Compound; Symmetry; Case; Functional; Remark; Result
adsorbed Ni monomer on ML 1T-ZrS2; -; -; DFT (PBEsol); the same calculation in r2SCAN+rVV10 missed its lab check on metal adatoms; adsorption energy from the free atom (negative if bound) -5.524 eV
a free-standing (100) film of 6 cation layers cut from body-centred tetragonal (P42/mnm) AlN; -; indexed on a 5.3 × 5.3 × 3.1 Å cell, 2×1 cell, with 2 H2O taken up on each face per 33 Å² cell; LDA on r2SCAN+rVV10 geometries; not checked against measurements; "energy relative to the bulk wurtzite (P63mc) phase and free H2O at 0 K -94.3 meV per cation; energy of the crystal that it was cut from relative to the bulk wurtzite (P63mc) phase 81.2 meV per cation"
gallium monoarsenide; -; interstitial Rh atom (Rh(i)), most stable configuration of each charge state; HSE06 hybrid DFT; -; "lowest principal value of the elastic dipole (positive if it expands the crystal) (charge -1, Fermi level at the valence band top) 4.5 eV; middle principal value of the elastic dipole (positive if it expands the crystal) (charge -1, Fermi level at the valence band top) 4.5 eV; highest principal value of the elastic dipole (positive if it expands the crystal) (charge -1, Fermi level at the valence band top) 5.4 eV"
H2O2-mediated oxidation of the Si-Si bond of Si(OH)3-Si(OH)3 (cluster model for Si) in water; -; 3 additional explicit water molecules, 1 M etchant, stepwise oxidation; r2SCAN-D4/SMD//B3LYP-D4; this method missed its lab check; "Gibbs energy barrier at 25 °C (largest rise from the reactants or any minimum reached first) 58.2 kJ/mol; log10 of the Eyring rate per bond in s⁻¹ (25 °C, 1 mol/L of etchant) 2.6"
α-cristobalite SiO2(101) surface with 4.9 single silanol groups per nm²; -; "band of the antisymmetric Sn-N stretch of N bonded to two C and Sn (mixed with the skeletal bend at N bonded to two C and Sn; 2 modes per cell) at the reacting site after the step O-SiMe3* + Sn(NMe2)4 → O-Sn(NMe2)3* + SiMe3(NMe2) (earlier: SiMe3(NMe2) binds at O-H and loses NMe2 as HNMe2), cell area 1.6 nm²"; r2SCAN+rVV10; "such values missed their lab check in r2SCAN+rVV10; the product may have lower forms"; "harmonic wavenumber (intensity-weighted mean) 528 cm-1; harmonic wavenumber with D in place of H 477 cm-1"
amorphous InGaZnO4 (cooled at 3 K/ps); -; "O atom (bonded to 1 In, 1 Ga and 1 Zn; 3.29 Å from the defect) at an O vacancy (charge 0; the missing O was bonded to 1 In, 1 Ga and 1 Zn; nearest metals Ga at 1.6 Å, Zn at 1.6 Å, In at 1.9 Å, Ga at 3.5 Å and Ga at 3.6 Å)"; r2SCAN meta-GGA; "not checked against measurements; a learned potential made the glass; with the core hole its sign may differ"; "initial-state O 1s binding-energy shift (relative to its element's mean in the defect-free film) -0.29 eV; initial-state O 1s binding-energy shift (relative to the same atom without the defect) 0.10 eV"
substitutional ruthenium impurity at the Σ5 (310)[001] symmetric tilt grain boundary in face-centered cubic copper; -; GB coverage of one Ru atom per 0.20 nm², uniaxial strain along the GB normal at 0 K with no lateral strain, 40-site bicrystal supercell, shortest dimension 3.6 Å, 12 Å between GBs, zero strain at the solute-free bicrystal length, positive in tension; DFT (PBEsol); -; "normal stress (at 16.5% strain) 21.1 GPa; normal stress (at 17.25% strain) 21.5 GPa"
SiCl4 on Co/Si-terminated CoSi(100) with preadsorbed Cp (1.9 nm⁻²); -; surface cell area 1.56 nm²; rev-vdW-DF2; "this method missed its lab check on clean surfaces; the clean surface's cell may differ in width"; change in adsorption energy from the clean surface (positive if weaker) -0.06 eV
aqueous-phase scission of the tin–oxygen bond in Sn(OH)3-OSn(OH)3 (a molecular model for SnO2) by the HF2⁻ ion; -; plus 2 explicit H2O, etchant conc. 1 M, route beginning with attachment of the incoming group to the metal; PBE0-D3(BJ)/SMD//B3LYP-D4; "this method missed its lab check; includes the metal's uptake of water; the metal may hold too few waters; forms with a further bridge, which can be much lower, were left out"; "Gibbs energy of the reactant complex relative to the separated reactants (25 °C) -37.8 kJ/mol; Gibbs energy of the first transition state relative to the separated reactants (Sn-F forms and H transfer, 25 °C) -22.4 kJ/mol; Gibbs energy of the first intermediate relative to the separated reactants (with the bond whole and a new group other than water on the metal, 25 °C) -81.6 kJ/mol; Gibbs energy of the second transition state relative to the separated reactants (Sn-F forms, 25 °C) -64.9 kJ/mol; Gibbs energy of the second intermediate relative to the separated reactants (with the bond whole and a new group other than water on the metal, 25 °C) -123.5 kJ/mol; Gibbs energy of the third transition state relative to the separated reactants (Sn-O breaks, 25 °C) -72.0 kJ/mol"
anatase titanium(IV) oxide; I41/amd; complex formed by an Al-on-Ti substitution and an interstitial H atom (Al(Ti)–H(i)), charge +1, spin 1/2, about Cs symmetry, nucleus: Al with 6 O at 1.84 to 1.98 Å, part of the defect, 1.92 Å from the atom with the most spin; DD-PBE0 on HSE06 geometries; a lower, rearranged state exists; "quadrupole coupling eQVzz/h of ²⁷Al -3.04 MHz; net spin on the atom (in its Voronoi cell) -0.007 electrons"
Hf0.5Zr0.5O2 with the monoclinic P21/c structure and dual cation substitution by Sr (3.12%) and Ta (6.25%); -; zero stress, one Zr15Hf14Ta2SrO64 special quasirandom structure (SQS); r2SCAN+rVV10; not checked against measurements; "shortest edge of the pseudocubic cell 5.113 Å; middle edge of the pseudocubic cell 5.217 Å; longest edge of the pseudocubic cell 5.273 Å"
GaAl3P4; P-43m; Mg on Al's site, an ordered alloy, in the growth that favours it most, with chemical potentials relative to the elements of -1.25 eV for Mg and -1.31 eV for Al; r2SCAN with HSE06 band edges; not checked against measurements; "formation energy with Fermi level at valence band top (charge +1) 2.53 eV; formation energy with Fermi level at valence band top (charge -1) 1.86 eV; formation energy with Fermi level in mid gap 0.71 eV"
the aqueous cleavage of the In-N bond of In(OH)2(H2O)-NH2 (a cluster model of InN) by H3PO4; -; 3 further explicit waters, etchant at 1 mol/L, a path on which the metal first binds the new group; r2SCAN-D4/SMD//B3LYP-D4; "this method missed its lab check; includes the metal's uptake of water; the metal may hold too few waters"; "Gibbs energy of the reactant complex relative to the separated reactants (25 °C) -71.8 kJ/mol; Gibbs energy of the first intermediate relative to the separated reactants (with the bond whole and a new group other than water on the metal, 25 °C) -85.5 kJ/mol; Gibbs energy of the second transition state relative to the separated reactants (In-O forms, 25 °C) -60.8 kJ/mol; Gibbs energy of the second intermediate relative to the separated reactants (with the bond whole and a new group other than water on the metal, 25 °C) -77.3 kJ/mol; Gibbs energy of the third transition state relative to the separated reactants (In-N breaks, 25 °C) -30.1 kJ/mol"
oxidation of the Si-H bond in the SiGeSn cluster model Si(SiH3)(SnH3)(OH)-H by aqueous peracetic acid; -; 3 additional explicit water molecules, 1 M etchant, stepwise oxidation; ωB97M-V/SMD//B3LYP-D4; this method missed its lab check; "Gibbs energy barrier at 25 °C (largest rise from the reactants or any minimum reached first) 99.8 kJ/mol; log10 of the Eyring rate per bond in s⁻¹ (25 °C, 1 mol/L of etchant) -4.7; log10 of the second-order Eyring rate constant per bond in L mol⁻¹ s⁻¹ (25 °C, dilute limit) -4.7"
germanium; -; interstitial Zn atom (Zn(i)), at the measured lattice, charge +1, spin 1/2, about Td symmetry, nucleus: Ge with 4 Ge at 2.45 to 2.51 Å and 1 Zn at 2.57 Å, 2.57 Å from the atom with the most spin, mean of 4 alike; HSE06 hybrid DFT; probably depends on the cell's size; "net spin on the atom (in its Voronoi cell) 0.018 electrons; net s spin on the atom (in its PAW sphere) 0.008 electrons; net p spin on the atom (in its PAW sphere) -0.005 electrons; net d spin on the atom (in its PAW sphere) 0.008 electrons"
NH2 adsorbed on the Ir(111) surface precovered with 2.9 × 10^14 PF3/cm²; -; surface cell area 1.03 nm²; rev-vdW-DF2; this method missed its lab check on clean surfaces; "formation energy (against NH3(g) and H2(g)) -0.45 eV; change in adsorption energy from the clean surface (positive if weaker) 0.05 eV"
isolated C atom on a free-standing pristine graphene sheet; -; -; HSE06-D3(BJ) on r2SCAN+rVV10 geometries; "r2SCAN+rVV10 missed the one such barrier measured; bonds of the sheet break open; the atom probably desorbs more easily than it passes; changing places with one of the sheet's atoms may be far easier; changing places with one of the sheet's atoms is probably far easier; partly strain, at r2SCAN+rVV10's lattice constant"; barrier to pass through the sheet from where it lands 2.98 eV
TS3 for Si–N cleavage by H3PO4 in the SiCN cluster model SiF3-NHSi(CH3)3 in aqueous solution; -; "3 further explicit waters, etchant at 1 mol/L, associative path; at this point: Si-O forms"; ωB97M-V/SMD//B3LYP-D4; -; "Si-N Wiberg bond order (bond to the leaving group) 0.56; intrinsic atomic orbital charge on the central Si 1.98 e; intrinsic atomic orbital charge on the leaving N -0.95 e; Si-O Wiberg bond order (forming bond) 0.07"
clean Co(0001) surface; -; "surface Co atom (bonded to 9 Co, and to Ga of the adsorbate; level with the adsorbate-free surface's top heavy atom; one of 3 alike) beside the adsorbed product of the step GaMe3 → GaMe2* + Me*, adsorbed at a surface density of 1.19 × 10¹⁴ per cm²"; PBEsol ΔSCF on r2SCAN+rVV10 geometries; "its lab check passed, but had no case like this; the product may have lower forms; about the mean of a spin-split line"; core-level Co 2p3/2 binding-energy shift (relative to the substrate's own line) -0.12 eV
excess Ca atom in non-crystalline La2Si2O7; -; q = +2 e, averaged over the simulation cells; r2SCAN meta-GGA; "not checked against measurements; a learned potential made the glass"; barrier to migrate 10 Å from its lowest site 2.29 eV
bare wurtzite ZnO(10-10); -; reaction Ti(OiPr)4 → Ti(OiPr)3* + OiPr* (dissociative adsorption), 1.34 nm² cell; ωB97M-V//r2SCAN+rVV10; not checked against measurements; "adsorption energy before reaction (negative if bound) -3.83 eV; reaction energy (from the separated reactants to the product) -2.99 eV; reaction energy (from the separated reactants to the product, at the best site found) -3.71 eV"
initially bare cubic TaN(100), after replacing 5.2 N per nm² by 2 O each; -; 0.77 nm² cell; rev-vdW-DF2//r2SCAN+rVV10; "a rebuilt layer, which a real surface needn't reach; the slab may be too thin; the starting surface has a lower form"; "work function 5.21 eV; change in work function from the unmodified surface 1.69 eV"
a-GaZnO (Ga:Zn = 2:1); -; "O atom (bonded to 3 Ga; 2.82 Å from the defect) at an O vacancy holding one H (charge -1; as H on metal; the missing O was bonded to 2 Ga and 1 Zn; nearest metals Ga at 1.6 Å, Zn at 1.8 Å, Ga at 3.1 Å, Zn at 3.4 Å and Ga at 3.5 Å)"; LAK on r2SCAN geometries; "such values missed their lab check; a learned potential made the glass; metals trap two of the electrons"; quadrupole coupling C_Q of ¹⁷O 4.34 MHz
2H-tungsten(IV) selenide; P63/mmc; complex formed by a Nb-on-W substitution and a P-on-Se substitution (Nb(W)–P(Se)), 2H polytype, at the measured lattice, charge 0, Cs symmetry, local vibrational mode: the 3rd highest of 3, mainly a stretch of W-P; RPBE; -; harmonic wavenumber 347 cm-1
elemental silicon; -; complex formed by a substitutional Au dopant and a substitutional Ga dopant (Au(Si)–Ga(Si)), N↑ − N↓ equivalent to 2 μB at q = 0 and 1 μB at q = -1; HSE06 hybrid DFT; "the spin is unsure; such values missed their lab check"; "emission width at 0 K (electron capture at charge 0) 0.10 eV; emission width at 0 K (hole capture at charge -1) 0.11 eV"
Ga2O3(010) (β phase, hydroxylated, terminal OH 5.8/nm², bridging OH 5.8/nm²); -; "band of the Ga-O stretch of OH bonded to Ga (mixed with the antisymmetric Ga-O stretch of OH bonded to two Ga; the 3rd highest in wavenumber of 3 such; 2 modes per cell), cell area 1.4 nm²"; DFT (PBEsol); -; mean length of the stretching bonds 1.927 Å
H adatom on H-precovered (6.1 per nm²), Si-terminated CoSi2(111); -; surface cell area 1.49 nm²; rev-vdW-DF2; this method missed its lab check on clean surfaces; formation energy (against H2(g)) -0.27 eV
V_Si near the interface of SiO2 on the polar faces of 4H-SiC, model 3; -; SiO2 on Si-face 4H-SiC(0001), interface 1, 3.2 Å deep in the 4H-SiC, site with 4 C neighbours; HISS; "one site in one model; shallow levels aren't counted; the defect moves or rebonds away from this site"; "stable charge with the Fermi level at the VBM of 4H-SiC 2 e; stable charge with the Fermi level at the CBM of 4H-SiC -3 e"
amorphous indium gallium zinc oxide with an atomic ratio of In:Ga:Zn = 3:1:2; -; "In atom (bonded to 5 O; 3.25 Å from the defect) at an O vacancy holding one H (charge +1; as H on metal; the missing O was bonded to 1 In and 2 Zn; nearest metals Zn at 1.9 Å, Zn at 2.0 Å, In at 2.1 Å, In at 3.3 Å and Ga at 3.4 Å)"; HSE06 on r2SCAN geometries; "such values missed their lab check, which had only other elements; a learned potential made the glass"; quadrupole coupling C_Q of ¹¹⁵In -194 MHz
the gas-phase ion-pair formation e⁻ + MnCp(CO)(PH3) → Mn(CO)(PH3)⁺ + Cp⁻ + e⁻; -; -; B2GP-PLYP-D3(BJ)//ωB97X-D3(BJ); "not checked against measurements; a ground state's spin is unsure; spin-contaminated"; thermochemical threshold energy at 0 K 7.32 eV
decomposition of SiCl3N(C(CH3)(NCH(CH3)2))(CH(CH3)2)* to iPr-amd* and SiCl3* on the Ni/Si termination of NiSi(010) (b < a < c axis convention); -; iPr-amd: N,N'-diisopropylacetamidinate; optB88-vdW//rev-vdW-DF2; "the same calculation in rev-vdW-DF2 missed its lab check; a lower, chelated state may have been missed; the path may rise further; only an estimate, as no saddle converged"; activation barrier from the adsorbed reactant 0.99 eV
tungsten hemicarbide; P-31m; V impurity, Δμi ≤ 0 and vacancy E_f ≥ 0 as the only bounds on the rich limits, no limits from other compounds; optB86b-vdW on r2SCAN geometries; not checked against measurements; "equilibrium activation energy of diffusion as an interstitial, from its most stable site (W-rich) 5.96 eV; equilibrium activation energy of diffusion as an interstitial, from its most stable site (C-rich) 6.04 eV"